{"compound": "Nb3V2CN4", "space_group": "Amm2", "system": "B-for-N substitution (site 2 of 4), x_B = 25%", "method": "r²SCAN+rVV10", "density of states within about 0.4 eV of the Fermi energy [states/eV per atom]": 0.513}
{"compound": "Ti6CN5", "space_group": "P2/m", "system": "P-for-N substitution (site 3 of 3), x_P = 20%", "method": "PBE", "density of states within about 0.4 eV of the Fermi energy [states/eV per atom]": 0.420}
{"compound": "Ge3CSi6", "space_group": "Cm", "method": "AM05", "density of states within about 0.4 eV of the Fermi energy [states/eV per atom]": 0.051}
{"compound": "LaIr3Ge2", "space_group": "P6/mmm", "system": "Ba-for-La substitution, 1 out of 6", "method": "PBEsol", "remark": "doubtful: the average over energy may be far from the value at the Fermi level itself, and can even change the other way", "density of states within about 0.4 eV of the Fermi energy [states/eV per atom]": 0.361}